{"compound": "Rb2Zn2AsP", "space_group": "P-6m2", "system": "1 + 1 superlattice", "method": "r2SCAN meta-GGA", "hole mass (harmonic mean over directions) [m_e]": 0.168, "shear modulus (Hill average) [GPa]": 26.73, "Young's modulus (Hill average) [GPa]": 64.99, "highest zone-centre vibration of the computed cell [cm⁻¹]": 287.4, "Poisson's ratio (Hill average)": 0.216, "longitudinal speed of sound in a polycrystal [km/s]": 4.212}